DFT results

formula; symmetry; functional; remark; formation energy referenced to the Cmcm phases of SrSbO2Cl and BaSbO2Cl [meV/atom]
orthorhombic BaSrSb2O4Cl2; Amm2, orthorhombic; WC; doubtful: it includes the strain energy of another functional's geometry; 4.199